Simulation summary

P in place of Si at the coincidence heterointerface of tetragonal MoSi2(110) and O-terminated trigonal α-quartz SiO2(0001), interfacial solute density of one atom per 1.59 nm², 9:7 surface cells in coincidence at 19°, SiO2 side strained by 4.4% and 4% by DFT (r2SCAN) (remark: not checked against measurements; an idealized interface, with no sites tried inside the SiO2; the partner has distorted) => energy change on moving the solute from a substitutional site in bulk MoSi2 to the most stable segregation site -0.63 eV